Computed values

Fe3Co5 (P4mm, No. 99), substitutional chromium on the iron site (site 1 of 3), 1 in 12; DFT-r2SCAN; lattice constant a: 2.818 Å; lattice constant c: 11.41 Å; mean distance from the doped site to its 8 nearest neighbours: 2.477 Å; change in volume per atom: 0.386 %
MoCo3Si5 (I-4m2), Ru substituting for Co (next to 8 Si), 1 in 12; DFT-r2SCAN; lattice constant a: 3.811 Å; lattice constant c: 16.48 Å; mean distance from the doped site to its 8 nearest neighbours: 2.420 Å; change in volume per atom: 1.498 %
LiPd2 (Fd-3m, No. 227); DFT-r2SCAN; lattice constant a: 7.345 Å
Ca4Zr3TaN8 (R-3m), As substituting for N (next to 3 Ca and 3 Zr), 1 in 16; DFT-r2SCAN; lattice constant a: 6.623 Å; lattice constant c: 17.05 Å; mean distance from the doped site to its 6 nearest neighbours: 2.554 Å; change in volume per atom: 4.565 %
YScN2 (C2/m); DFT-r2SCAN; lattice constant a: 10.50 Å; lattice constant b: 4.733 Å; lattice constant c: 9.390 Å
Pt2SnBi, (001) thin film, about 15 Å thick ({10-10} on the underlying hexagonal axes); DFT-PBEsol; lattice constant a: 4.203 Å; lattice constant b: 5.487 Å; mean distance to the nearest neighbour: 2.735 Å; height between the outermost atoms: 13.25 Å
HfZrAl4 (F-43m, No. 216), substitutional tungsten on the zirconium site, 1 in 4; DFT-r2SCAN; lattice constant a: 7.406 Å; mean distance from the doped site to its 16 nearest neighbours: 3.078 Å; change in volume per atom: -2.435 %
Fe3CoPtNi3 (Fmmm, No. 69), substitutional copper on the nickel site (site 1 of 3), 8.33% Cu; DFT-PBEsol; lattice constant a: 7.101 Å; lattice constant b: 7.171 Å; lattice constant c: 14.37 Å; mean distance from the doped site to its 12 nearest neighbours: 2.538 Å; change in volume per atom: 0.404 %
Ni2In2Bi (P3m1, No. 156); DFT-r2SCAN; lattice constant a: 4.456 Å; lattice constant c: 5.566 Å
WTiSi2C4 (P3m1, No. 156), substitutional tin on the silicon site (site 2 of 2), 25% Sn; DFT-r2SCAN; lattice constant a: 3.223 Å; lattice constant c: 10.98 Å; mean distance from the doped site to its 4 nearest neighbours: 2.137 Å; change in volume per atom: 5.804 %
BaMn2Al9 (P6/mmm, No. 191), substitutional tin on the aluminum site (2-fold site), 5.56% Sn; DFT-PBEsol; lattice constant a: 8.133 Å; lattice constant c: 3.883 Å; mean distance from the doped site to its 2 nearest neighbours: 2.415 Å; change in volume per atom: 1.971 %
Sc4AsSe3 (I4/mmm, No. 139), substitutional phosphorus on the arsenic site, 1 in 4; DFT-r2SCAN; lattice constant a: 5.450 Å; lattice constant c: 10.99 Å; mean distance from the doped site to its 6 nearest neighbours: 2.608 Å; change in volume per atom: -0.544 %